DFT results

| Compound | Symmetry | Case | Method | Remark | Result |
|---|---|---|---|---|---|
| orthorhombic Al$_{12}$Pd | Cmmm, no. 65 | (061)-oriented surface | r2SCAN | - | work function φ 4.20 eV |
| Zn-doped GaAs (10^19.3 cm⁻³) grown at 500 °C with an anion share of 1 | - | - | VASP (PBEsol with hybrid band edges) | in holes, at the solubility limit | log10 of the doping limit in cm⁻³ 19.15 |
| hexagonal CeBaN$_2$ | P6$_3$/mmc, no. 194 | - | HSE06 | - | calculated bandgap energy 1.50 eV |
| orthorhombic Zn$_3$SbI$_3$ | Amm2, no. 38 | (100)-oriented surface | r²SCAN+rVV10 | - | semilocal IP 5.08 eV; CBM depth below vacuum (semi-local functional) 3.67 eV |